Crystal; Case; Functional; Remark; Result
polar orthorhombic (Pca21) Hf0.5Zr0.5O2 with Ge on 6.25% of the cation sites and Ce on 6.25% of the cation sites; stress-free, one quasi-random Hf14Zr14Ge2Ce2O64 cell; r²SCAN+rVV10; -; "average effective coordination number of Ge 5.6; average bond length of Ge 1.930 Å; average effective coordination number of Hf 6.6; average bond length of Hf 2.124 Å; average effective coordination number of Zr 6.5; average bond length of Zr 2.137 Å"
polar Pca2₁ phase of ZrO2 with 6.25 cat.% Ge and 6.25 cat.% Ce; stress-free, one quasi-random Zr28Ge2Ce2O64 cell; r²SCAN+rVV10; -; "average effective coordination number of Ge 5.2; average bond length of Ge 1.912 Å; average effective coordination number of Zr 6.4; average bond length of Zr 2.135 Å; average effective coordination number of Ce 6.6; average bond length of Ce 2.256 Å"
anatase TiO2/GeO2 (001) superlattice; 5 and 1 cation planes in turn, stress-free, space group I-4m2; r²SCAN+rVV10; not checked against measurements; "effective CN of Ge atoms 6; maximum Ge displacement from the ideal position 0.00 Å; maximum O displacement from the ideal position 0.11 Å"